At the r²SCAN+rVV10 level, Ba5As3H [P63/mcm, no. 193] shows a net magnetization of 0.00 μB/atom.
At the r²SCAN0 level, LiCsSO4 [Pna21, no. 33] shows a ΔH_f of -2.10 eV per atom.
According to Slack's formula on r²SCAN+rVV10's elastic constants, Mo2SnPbS6 [Pc, no. 7] has a lattice thermal conductivity at room temperature from the Slack model of 0.5 W/(m·K).
According to DFT-PBE, Mo4VB15 [P-6m2, no. 187] has a crystallographic density D_x of 5.89 g/cc, an energy above the convex hull of competing phases of 28 meV atom⁻¹, an energy of cohesion of 6.57 eV per atom and a total density of states (TDOS) at E_F of 0.25 per eV per atom.